Simulation summary

crystal, system, theory, remark, "E_bind of N (isolated-atom reference, positive = stable against loss of the atom), same charge +2 with and without the atom [eV]"
an O vacancy with added N near the interface of amorphous La2O3 on amorphous SiO2, 0.5 Å into the amorphous La2O3 from interface 1, HSE06 hybrid DFT, one site in one model; a nearby site is lower; a lower state of another sort isn't counted; a lower structure may be missing; includes a wider rearrangement of the stack; not checked against measurements, 5.62